Formula & Symmetry & Case & Method & Mean density of states in a window of roughly ±0.4 eV centred on E$_F$ [states/eV per atom] & Strain-induced change in total energy [meV per atom] & avg. in-plane stress (+ = tension) [GPa] \\
\hline
Cd$_5$HgO$_6$ & C2/m & biaxial ε$_∥$ = -0.8%, (001) plane & optB88-vdW & 0.295 & 1.060 & -1.584 \\